{"formula": "PtSn4", "sg": "Ccce", "case": "+1% biaxial strain parallel to (001)", "xc": "MACE-MPA-0 (machine-learned potential)", "E_strained − E_unstrained [meV per atom]": 1.537, "avg. in-plane stress (+ = tension) [GPa]": 0.984}
{"formula": "HfZr2MoC2N2", "sg": "Cm", "case": "+0.75% biaxial strain parallel to (001)", "xc": "MACE-MPA-0 (machine-learned potential)", "E_strained − E_unstrained [meV per atom]": 1.380, "avg. in-plane stress (+ = tension) [GPa]": 2.373}
{"formula": "In2GaAlP4", "sg": "Cm", "case": "-3% biaxial strain parallel to (001)", "xc": "r²SCAN", "E_strained − E_unstrained [meV per atom]": 18.46, "avg. in-plane stress (+ = tension) [GPa]": -4.412}
{"formula": "Sc3InAlN5", "sg": "Imm2", "case": "-0.75% biaxial strain parallel to (001)", "xc": "PET-OMat-S (machine-learned potential)", "E_strained − E_unstrained [meV per atom]": 1.677, "avg. in-plane stress (+ = tension) [GPa]": -3.262}
{"formula": "In3Ga3Al2N8", "sg": "Cm", "case": "+3% equibiaxial strain in (100), other strain components zero", "xc": "GFN1-xTB (tight binding)", "E_strained − E_unstrained [meV per atom]": 15.29, "avg. in-plane stress (+ = tension) [GPa]": 5.314}
{"formula": "SnSiO4", "sg": "C2", "case": "+1.5% uniaxial strain along [010]", "xc": "PBEsol", "E_strained − E_unstrained [meV per atom]": 0.294, "stress along the uniaxial loading direction (positive for tension) [GPa]": 0.429}
{"formula": "tetragonal lead(II) titanate", "sg": "P4mm", "case": "uniaxial [001] strain of +3.6%, laterally clamped", "xc": "PBE", "E_strained − E_unstrained [meV per atom]": 2.567, "stress along the uniaxial loading direction (positive for tension) [GPa]": 1.581}
{"formula": "TaO2F", "sg": "P4/mmm", "case": "-1.2% uniaxial strain along [001]", "xc": "PET-MAD-S 1.6 (machine-learned potential)", "E_strained − E_unstrained [meV per atom]": 2.393, "stress along the uniaxial loading direction (positive for tension) [GPa]": -4.284}
{"formula": "Nb3V3As2", "sg": "R32", "case": "uniaxial [11-20] strain of +1.6%, laterally clamped", "xc": "PBE", "E_strained − E_unstrained [meV per atom]": 3.296, "stress along the uniaxial loading direction (positive for tension) [GPa]": 4.475}
{"formula": "Sn2Si3Ge5", "sg": "I-4m2", "case": "+3% biaxial strain parallel to (100)", "xc": "LAK", "E_strained − E_unstrained [meV per atom]": 21.21, "avg. in-plane stress (+ = tension) [GPa]": 4.186}
{"formula": "In3PAsSb", "sg": "Imm2", "case": "-0.75% biaxial strain in the (001) plane", "xc": "PBEsol+D3", "E_strained − E_unstrained [meV per atom]": 0.727, "avg. in-plane stress (+ = tension) [GPa]": -0.539}
{"formula": "CsTlAs2F12", "sg": "P-1", "case": "-3.6% biaxial strain parallel to (001)", "xc": "PBE", "E_strained − E_unstrained [meV per atom]": 4.279, "avg. in-plane stress (+ = tension) [GPa]": -0.818}
{"formula": "In4Te2SeS", "sg": "I-4m2", "case": "+4.5% biaxial strain in the (001) plane, other dimensions held", "xc": "PET-MAD-S 1.6 (machine-learned potential)", "E_strained − E_unstrained [meV per atom]": 29.83, "avg. in-plane stress (+ = tension) [GPa]": 3.435}
{"formula": "Y6InGaN8", "sg": "C2/m", "case": "-1.6% strain applied along the [010] axis", "xc": "MACE-MPA-0 (machine-learned potential)", "E_strained − E_unstrained [meV per atom]": 2.224, "stress along the uniaxial loading direction (positive for tension) [GPa]": -3.291}
{"formula": "WSeTe", "case": "2D sheet, in-plane εxx = εyy = +1.2%", "xc": "PBEsol", "E_strained − E_unstrained [meV per atom]": 3.653, "average in-plane stress (tensile positive) [N/m]": 1.495}
{"formula": "WAs2", "sg": "C2/m", "case": "-1.5% uniaxial strain along [100]", "xc": "PET-OMat-S (machine-learned potential)", "E_strained − E_unstrained [meV per atom]": 2.472, "stress along the uniaxial loading direction (positive for tension) [GPa]": -3.095}
{"formula": "MgCd3Zn2S6", "sg": "P3m1", "case": "+1.5% uniaxial strain along [1-100], other dimensions held", "xc": "PBE", "E_strained − E_unstrained [meV per atom]": 1.216, "stress along the uniaxial loading direction (positive for tension) [GPa]": 1.280}
{"formula": "SnGeSi", "sg": "Imm2", "case": "+1% uniaxial strain along [100]", "xc": "LAK", "E_strained − E_unstrained [meV per atom]": 0.920, "stress along the uniaxial loading direction (positive for tension) [GPa]": 1.094}
{"formula": "In7AlP3Sb5", "sg": "P3m1", "case": "+2.4% equibiaxial strain in (0001), other strain components zero", "xc": "vdW-DF2", "E_strained − E_unstrained [meV per atom]": 9.521, "avg. in-plane stress (+ = tension) [GPa]": 1.679}
{"formula": "zinc-blende GaP", "sg": "F-43m", "case": "+2.4% biaxial strain in the (001) plane, other dimensions held", "xc": "GFN1-xTB (tight binding)", "E_strained − E_unstrained [meV per atom]": 11.84, "avg. in-plane stress (+ = tension) [GPa]": 3.320}
{"formula": "In3GaO6", "sg": "R3", "case": "+1.5% equibiaxial strain in (0001), other strain components zero", "xc": "PBEsol", "E_strained − E_unstrained [meV per atom]": 6.652, "avg. in-plane stress (+ = tension) [GPa]": 6.462}
{"formula": "rock-salt indium mononitride", "case": "applied [110]–[001] shear of +0.75%", "xc": "GFN1-xTB (tight binding)", "E_strained − E_unstrained [meV per atom]": 0.124, "shear stress [GPa]": 0.378}
{"formula": "3C-carborundum", "case": "+2% strain applied along the [001] axis", "xc": "PBEsol", "E_strained − E_unstrained [meV per atom]": 4.199, "stress along the uniaxial loading direction (positive for tension) [GPa]": 6.503}
{"formula": "In3Ga2As5", "sg": "Cm", "case": "-1% biaxial strain parallel to (100)", "xc": "PBE", "E_strained − E_unstrained [meV per atom]": 2.129, "avg. in-plane stress (+ = tension) [GPa]": -1.125}
{"formula": "MgCd2S3", "sg": "P63mc", "case": "-1% biaxial strain parallel to (10-10)", "xc": "PET-MAD-S 1.6 (machine-learned potential)", "E_strained − E_unstrained [meV per atom]": 1.165, "avg. in-plane stress (+ = tension) [GPa]": -0.763}
{"formula": "CaIn2", "sg": "P63/mmc", "case": "+2.4% biaxial strain parallel to (0001)", "xc": "MACE-MPA-0 (machine-learned potential)", "E_strained − E_unstrained [meV per atom]": 7.482, "avg. in-plane stress (+ = tension) [GPa]": 1.727}
{"formula": "Li2ClF", "sg": "P4/mmm", "case": "+1.5% strain applied along the [100] axis", "xc": "PBE+D3(BJ)", "E_strained − E_unstrained [meV per atom]": 0.758, "stress along the uniaxial loading direction (positive for tension) [GPa]": 1.267}
{"formula": "Cs2AgSbI6 (caesium silver antimony iodide)", "sg": "P4/mmm", "case": "-1.5% strain applied along the [110] axis", "xc": "PBE", "E_strained − E_unstrained [meV per atom]": 0.604, "stress along the uniaxial loading direction (positive for tension) [GPa]": -0.283}
{"formula": "GeSi13", "sg": "R3m", "case": "+2.4% biaxial strain parallel to (0001)", "xc": "PET-OMat-S (machine-learned potential)", "E_strained − E_unstrained [meV per atom]": 14.62, "avg. in-plane stress (+ = tension) [GPa]": 4.512}
{"formula": "HfGeSi2O8", "sg": "I-4m2", "case": "+1.6% biaxial strain in the (001) plane", "xc": "MACE-MPA-0+D3(BJ) (machine-learned potential)", "E_strained − E_unstrained [meV per atom]": 6.098, "avg. in-plane stress (+ = tension) [GPa]": 5.770}
{"formula": "beta-quartz silicon(IV) oxide", "case": "-2% biaxial strain parallel to (0001)", "xc": "PBE+D3(BJ)", "E_strained − E_unstrained [meV per atom]": 4.130, "avg. in-plane stress (+ = tension) [GPa]": -2.427}
{"formula": "WS2 (tungsten(IV) sulfide)", "sg": "P63/mmc", "case": "+3% biaxial strain parallel to (0001)", "xc": "SevenNet-0+D3(BJ) (machine-learned potential)", "E_strained − E_unstrained [meV per atom]": 26.13, "avg. in-plane stress (+ = tension) [GPa]": 7.625}